{"formula": "Rh2Ta", "sg": "Cmmm, No. 65", "case": "+1.6% biaxial strain in the (001) plane, other dimensions held", "xc": "r2SCAN", "lowest zone-center optical phonon frequency (negative if imaginary) [cm⁻¹]": 76.97}
{"formula": "TaLuSe4", "sg": "P2/c, No. 13", "xc": "PBEsol", "lowest zone-center optical phonon frequency (negative if imaginary) [cm⁻¹]": 38.63}